DFT results

At the PBE level, Cd3Zn5S5Se3 (Cm, no. 8) (+1.6% [010] uniaxial strain) shows a calculated band gap of 1.14 eV.

According to HSE06@PBE, In2GaAlP2As2 (P1, no. 1) has a calculated band gap of 1.21 eV.